r2SCAN run on Si3CSn2 in Imm2, (100) biaxial strain, ε = -0.75% finished: a = 3.826 Å, b-axis length = 3.884 Å, length of lattice vector c = 16.52 Å, volumetric mass density = 4.514 g/cm³, average nearest-neighbor distance = 2.309 Å, shortest C–neighbor distance in the first coordination shell = 2.111 Å
HSE06 run on Cu2HgBr3I in P1 finished: a = 5.996 Å, b-axis length = 5.990 Å, length of lattice vector c = 7.140 Å, volumetric mass density = 5.426 g/cm³, average nearest-neighbor distance = 2.531 Å, avg. distance from Br to its 3 NNs = 2.556 Å
r2SCAN run on LaNiGa3 in I4mm finished: a = 4.279 Å, length of lattice vector c = 10.23 Å, volumetric mass density = 7.213 g/cm³, average nearest-neighbor distance = 2.539 Å
r2SCAN run on Cu2ZnGeS2Te2 in Fmm2, at 4 GPa finished: a = 7.768 Å, b-axis length = 7.963 Å, length of lattice vector c = 11.09 Å, volumetric mass density = 5.659 g/cm³, average nearest-neighbor distance = 2.339 Å, average distance from the Ge site to its 4 nearest neighbors = 2.415 Å
r2SCAN run on In4BP4Sb in R3m, under an applied pressure of 3 GPa finished: a = 4.029 Å, length of lattice vector c = 50.56 Å, volumetric mass density = 5.016 g/cm³, average nearest-neighbor distance = 2.434 Å, average distance from the In site to its 4 nearest neighbors = 2.537 Å
r2SCAN run on MgZn3SSe3 in Pmm2 finished: a = 3.999 Å, b-axis length = 8.040 Å, length of lattice vector c = 5.653 Å, volumetric mass density = 4.471 g/cm³, average nearest-neighbor distance = 2.419 Å, avg. distance from Se to its 4 NNs = 2.484 Å
r2SCAN+D3(BJ) run on C5P4 in R3c, under an applied pressure of 1.5 GPa finished: a = 9.439 Å, length of lattice vector c = 13.03 Å, volumetric mass density = 1.823 g/cm³, average nearest-neighbor distance = 1.507 Å, shortest P–neighbor distance in the first coordination shell = 1.544 Å, maximum first-shell bond length around phosphorus = 1.546 Å
PBEsol run on ordered Al0.5In0.5Se in Cm finished: a = 6.433 Å, b-axis length = 3.712 Å, length of lattice vector c = 7.858 Å, volumetric mass density = 5.515 g/cm³, average nearest-neighbor distance = 2.721 Å, avg. distance from Al to its 6 NNs = 2.568 Å
r2SCAN run on Cs2SnBrI3 in Immm finished: a = 5.827 Å, b-axis length = 6.145 Å, length of lattice vector c = 19.44 Å, volumetric mass density = 4.032 g/cm³, average nearest-neighbor distance = 3.281 Å
r2SCAN run on ScZrN in P-6m2, +1.5% biaxial strain in the (11-20) plane finished: a = 3.220 Å, length of lattice vector c = 11.01 Å, volumetric mass density = 5.099 g/cm³, average nearest-neighbor distance = 2.365 Å, shortest N–neighbor distance in the first coordination shell = 2.174 Å, maximum first-shell bond length around nitrogen = 2.356 Å
HSE06 run on ordered Mg0.5Hg0.5O in R-3m, under an applied pressure of 4 GPa finished: a = 3.161 Å, length of lattice vector c = 17.99 Å, volumetric mass density = 8.219 g/cm³, shortest Mg–neighbor distance in the first coordination shell = 2.094 Å, maximum first-shell bond length around magnesium = 2.094 Å, volumetric strain = -3.831 %
r2SCAN run on rhombohedral potassium niobium oxide finished: a = 5.681 Å, length of lattice vector c = 6.984 Å, volumetric mass density = 4.594 g/cm³, average nearest-neighbor distance = 2.067 Å, avg. distance from K to its 12 NNs = 2.846 Å [observed: KNbO3 (orthorhombic, Amm2): density 4.617 g/cm³]
r2SCAN run on 10H-SiC in P3m1, at 16 GPa finished: a = 3.015 Å, length of lattice vector c = 24.66 Å, volumetric mass density = 3.429 g/cm³, average nearest-neighbor distance = 1.846 Å, shortest Si–neighbor distance in the first coordination shell = 1.845 Å, maximum first-shell bond length around silicon = 1.854 Å [observed: SiC (10H, P3m1) at ambient pressure: a = 3.08, c = 25.18 Å; SiC (hexagonal, P63mc) at ambient pressure: density 3.17 g/cm³ (single crystal)]
HSE06 run on cadmium zinc sulfide (CdZn6S7) in R3m finished: a = 3.876 Å, length of lattice vector c = 66.82 Å, volumetric mass density = 4.178 g/cm³, average nearest-neighbor distance = 2.358 Å, shortest S–neighbor distance in the first coordination shell = 2.341 Å, maximum first-shell bond length around sulfur = 2.533 Å
PBEsol run on ordered PbS0.25Se0.75 in R-3m finished: a = 4.279 Å, length of lattice vector c = 41.92 Å, volumetric mass density = 8.228 g/cm³, average nearest-neighbor distance = 3.016 Å
r2SCAN run on B4PAsSb2 in I-42m, (001) biaxial strain, ε = +1.5% finished: a = 5.021 Å, length of lattice vector c = 9.897 Å, volumetric mass density = 5.227 g/cm³, average nearest-neighbor distance = 2.094 Å, shortest Sb–neighbor distance in the first coordination shell = 2.243 Å, maximum first-shell bond length around antimony = 2.243 Å
r2SCAN run on ordered Sn0.6Ge0.4 in R3m finished: a = 4.409 Å, length of lattice vector c = 53.73 Å, volumetric mass density = 5.522 g/cm³, average nearest-neighbor distance = 2.636 Å, avg. distance from Ge to its 4 NNs = 2.650 Å
r2SCAN run on nickel bismuth telluride (NiBiTe) in Pmn21 finished: a = 3.999 Å, b-axis length = 5.425 Å, length of lattice vector c = 6.454 Å, volumetric mass density = 9.376 g/cm³, average nearest-neighbor distance = 2.610 Å
r2SCAN run on Rh-Ni-Mg-In compound Rh2Ni2Mg3In in Fmmm, (100) biaxial strain, ε = -1.5% finished: a = 6.357 Å, b-axis length = 8.451 Å, length of lattice vector c = 8.578 Å, volumetric mass density = 7.365 g/cm³, average nearest-neighbor distance = 2.644 Å, shortest Rh–neighbor distance in the first coordination shell = 2.644 Å
PBEsol run on V-Mn-Ga compound VMnGa in I4mm finished: a = 2.962 Å, length of lattice vector c = 8.428 Å, volumetric mass density = 7.889 g/cm³, average nearest-neighbor distance = 2.450 Å
r2SCAN run on ordered Mg0.2Zn0.8O in R3m finished: a = 3.223 Å, length of lattice vector c = 39.36 Å, volumetric mass density = 5.147 g/cm³, average nearest-neighbor distance = 1.969 Å
r2SCAN run on cesium rubidium rhenium oxide (CsRb2ReO4) in I-4, (001) biaxial strain, ε = +2.4% finished: a = 6.697 Å, length of lattice vector c = 7.962 Å, volumetric mass density = 5.153 g/cm³, average nearest-neighbor distance = 2.242 Å, shortest Re–neighbor distance in the first coordination shell = 1.823 Å, maximum first-shell bond length around rhenium = 1.823 Å
r2SCAN run on MgCd2WO6 in R3 finished: a = 5.423 Å, length of lattice vector c = 13.66 Å, volumetric mass density = 7.574 g/cm³, average nearest-neighbor distance = 1.993 Å, shortest Mg–neighbor distance in the first coordination shell = 2.062 Å, maximum first-shell bond length around magnesium = 2.115 Å
r2SCAN run on ε-Ti2N in P42/mnm finished: a = 4.935 Å, length of lattice vector c = 3.023 Å, volumetric mass density = 4.950 g/cm³, average nearest-neighbor distance = 2.072 Å [observed: a = 4.943, c = 3.036 Å (anti-rutile type, 298 K), density 4.913 g/cm³ (X-ray density)]
HSE06 run on SrAsH in P21/m, (010) biaxial strain, ε = -0.8% finished: a = 4.340 Å, b-axis length = 4.812 Å, length of lattice vector c = 6.422 Å, volumetric mass density = 4.085 g/cm³, average nearest-neighbor distance = 1.940 Å, shortest Sr–neighbor distance in the first coordination shell = 2.730 Å
r2SCAN run on W-Mo-Ru-Ir compound WMoRu3Ir3 in Amm2 finished: a = 4.362 Å, b-axis length = 5.479 Å, length of lattice vector c = 9.495 Å, volumetric mass density = 16.97 g/cm³, average nearest-neighbor distance = 2.688 Å
r2SCAN run on ordered Ge0.25Sn0.625Si0.125 in Cmm2, (001) biaxial strain, ε = +3% finished: a = 4.518 Å, b-axis length = 11.45 Å, length of lattice vector c = 10.09 Å, volumetric mass density = 4.881 g/cm³, average nearest-neighbor distance = 2.648 Å, shortest Si–neighbor distance in the first coordination shell = 2.657 Å
r2SCAN run on CdSiGeO5 in C2/c finished: a = 6.428 Å, b-axis length = 8.526 Å, length of lattice vector c = 6.730 Å, volumetric mass density = 5.762 g/cm³, average nearest-neighbor distance = 1.811 Å, conventional-cell β = 113.6 °
r2SCAN run on Mg2OS in Pmmn, (001) biaxial strain, ε = +1.6% finished: a = 3.575 Å, b-axis length = 4.050 Å, length of lattice vector c = 7.779 Å, volumetric mass density = 2.850 g/cm³, average nearest-neighbor distance = 2.150 Å, shortest S–neighbor distance in the first coordination shell = 2.519 Å
r2SCAN run on Ge5C in P21 finished: a = 5.595 Å, b-axis length = 6.125 Å, length of lattice vector c = 6.089 Å, volumetric mass density = 5.974 g/cm³, average nearest-neighbor distance = 2.185 Å, conventional-cell β = 91.71 °
r2SCAN run on In2Al4P5Sb in P3m1 finished: a = 4.053 Å, length of lattice vector c = 19.90 Å, volumetric mass density = 3.603 g/cm³, average nearest-neighbor distance = 2.423 Å
r2SCAN run on NaHS (sodium bisulfide) in I4/m, (001) biaxial strain, ε = +1.2% finished: a = 7.394 Å, length of lattice vector c = 7.813 Å, volumetric mass density = 1.743 g/cm³, average nearest-neighbor distance = 1.865 Å, shortest H–neighbor distance in the first coordination shell = 1.352 Å, maximum first-shell bond length around hydrogen = 1.352 Å [observed: unstrained NaHS (rhombohedral, R-3m): density 1.79 g/cm³]